Q: What does DFT-r2SCAN give for Fr3H9Rh2 [P63/mmc]?
A: The average Bader volume per Fr atom is 44.0 Å³, the average Bader volume per Rh atom is 18.8 Å³ and the average Bader volume per H atom is 10.0 Å³.

Q: What does DFT-r2SCAN give for RuTa2V [P4/mmm]?
A: The real part of the relative permittivity at 633 nm is 4.0 and the imaginary part of the dielectric constant at a wavelength of 633 nm is 34.

Task: estimate the DFT-r2SCAN result for Ag4AlZn8 [Pmm2].
Answer: Ag 4d contribution to N(EF) in states per eV per Ag atom 0.037, Zn 3d contribution to N(EF) in states per eV per Zn atom 0.005 and Al 3p contribution to N(EF) in states per eV per Al atom 0.33

Task: estimate the DFT-r2SCAN result for Ac3MnN8Re2 [P-3m1].
Answer: formation enthalpy -0.98 eV per atom

Q: What does r²SCAN+rVV10 give for BrCl5Cs2Re [I4mm]?
A: The chlorine 3p occupation number per atom is 5.5 and the occupied Cl 3p band center relative to the valence band maximum is -2.70 eV.

Q: What does r²SCAN+U give for Cs2Mn(SeO4)2·6H2O [P21/c]?
A: The single-crystal elastic constant C46 is 0.0 GPa.

Task: estimate the DFT-r2SCAN result for BaSrGdNbO6 [P-1].
Answer: spin splitting between the valence band edges 0.21 eV and opposite-spin conduction band edge above the CBM 0.16 eV

Q: What does DFT-r2SCAN give for Pd3RhSi4 [Pm]?
A: The formation enthalpy is -0.61 eV per atom.

Q: What does DFT-r2SCAN give for infinite-layer SrCuO2 [P4/mmm]?
A: The logarithmic volume derivative of the magnetic moment is 0.20 and the B is 119 GPa.

Task: estimate the r²SCAN+rVV10 result for GaSb3Te4Y8 [R-3m].
Answer: formation enthalpy -1.45 eV per atom

Task: estimate the DFT-r2SCAN result for ScTiZn2 [P4/mmm].
Answer: average volume per atom 16.9 Å³ per atom

Q: What does DFT-r2SCAN give for Al2LaY3 [Pmc21]?
A: The average volume per atom is 27.8 Å³ per atom.

Q: What does DFT-r2SCAN give for AuMn2Ti3 [P4/mmm]?
A: The first-neighbor distance r(Ti–Mn) is 2.65 Å and the first-neighbor distance r(Ti–Au) is 2.85 Å.

Task: estimate the r²SCAN+rVV10 result for Na2ScPaTe4 [P2/m].
Answer: N(EF) with SOC 0.40 per eV per atom

Task: estimate the DFT-r2SCAN result for BiGa2O8Ru [Cmmm].
Answer: modulus of the gallium nuclear quadrupole coupling e²Qq/h 14.8 MHz, frequency of the uppermost Ga NQR line 7.43 MHz, main component Vzz of the EFG tensor at Ru -19.2 ×10²¹ V/m², ηQ(Ru) 0.63, modulus of the ruthenium nuclear quadrupole coupling e²Qq/h 214 MHz and frequency of the uppermost Ru NQR line 60.1 MHz

Q: What does DFT-r2SCAN give for IrNbRhZn [I-4m2]?
A: The single-crystal elastic constant C11 is 308 GPa, the single-crystal elastic constant C12 is 198 GPa, the single-crystal elastic constant C13 is 212 GPa, the single-crystal elastic constant C33 is 337 GPa, the single-crystal elastic constant C44 is 119 GPa and the single-crystal elastic constant C66 is 156 GPa.

Task: estimate the DFT-HSE06 result for Y(OH)3 [R-3].
Answer: calculated electronic band gap 6.71 eV

Task: estimate the r²SCAN+U shifted to the HSE06 gap result for Sr2CoWO6 (strontium cobalt tungstate) [C2/m].
Answer: photon energy hν at the 1 per micron onset of direct absorption 3.64 eV, calculated offset of the absorption onset above the band gap 0.45 eV, photon energy hν at the 10 per micron onset of direct absorption 4.04 eV, absorption coefficient at 589 nm from direct transitions 0.00 per μm and ideal PCE at 0.5 μm absorber thickness (direct transitions only) 0.9 %

Task: estimate the DFT-r2SCAN result for Nb2TaW5 [I4/mmm].
Answer: main component Vzz of the EFG tensor at Ta -5.32 ×10²¹ V/m², ηQ(Ta) 0.00, modulus of the tantalum nuclear quadrupole coupling e²Qq/h 408 MHz, frequency of the uppermost Ta NQR line 87.3 MHz, main component Vzz of the EFG tensor at Nb 0.98 ×10²¹ V/m² and ηQ(Nb) 0.00

Q: What does DFT-r2SCAN give for Mg3Pd4Zn4 [I4/mmm]?
A: The formation enthalpy is -0.51 eV per atom.

Q: What does DFT-r2SCAN give for CaPd3 [I4/mmm]?
A: The average Bader volume per Ca atom is 11.3 Å³ and the average Bader volume per Pd atom is 19.1 Å³.

Q: What does DFT-r2SCAN give for V6NiAu [Pm-3]?
A: The formation enthalpy is -0.11 eV per atom.

Task: estimate the r²SCAN+rVV10 result for AuCl2I3Rb6 [C2/m].
Answer: mean net atomic charge of Rb from Bader analysis 0.83 e, mean net atomic charge of Au from Bader analysis -0.79 e, mean net atomic charge of I from Bader analysis -0.81 e and mean net atomic charge of Cl from Bader analysis -0.86 e

Task: estimate the r²SCAN+rVV10 result for MnSe2 [Cmce].
Answer: worst-axis ρ0λ 54.1 ×10⁻¹⁶ Ω m² and charge-current spin polarization Pj 90 %

Q: What does DFT-r2SCAN give for GaInMg [F-43m]?
A: The formation enthalpy is -0.14 eV per atom.

Task: estimate the r²SCAN+rVV10 result for Cd2Sn2Sb3P [C2].
Answer: single-crystal elastic constant C46 -0.1 GPa

Task: estimate the DFT-r2SCAN result for La4Ni2Ru [I-42d].
Answer: imaginary part of the dielectric constant due to interband transitions at 3 eV 16 and imaginary part of the dielectric constant due to interband transitions at 5 eV 5.8

Q: What does DFT-r2SCAN give for AgCuMgRh [F-43m]?
A: The N(EF) is 0.23 per eV per atom.

Task: estimate the DFT-r2SCAN result for TaNi7P2 [I4/mmm].
Answer: spectral width of the indefinite-permittivity range 0.00 eV and mean imaginary part of the interband dielectric function from 800 to 2500 nm 33

Q: What does DFT-r2SCAN give for Li2MgIr [P-43m]?
A: The single-crystal elastic constant C11 is 83.5 GPa, the single-crystal elastic constant C12 is 57.9 GPa and the single-crystal elastic constant C44 is 54.1 GPa.

Q: What does r²SCAN+rVV10 shifted to the HSE06 gap give for BrIRh2S2 [Cm]?
A: The index of refraction at 589 nm along a principal axis tilted 17° from a is 3.57, the refractive index (589 nm, 12° from c) is 4.17 and the refractive index for 589 nm light polarised parallel to the b-axis is 4.66.

Task: estimate the DFT-r2SCAN result for H6MgRb4 [P4/mnc].
Answer: in-plane (ab) hole effective mass 37 mₑ and mh* (∥ c) 2.6 mₑ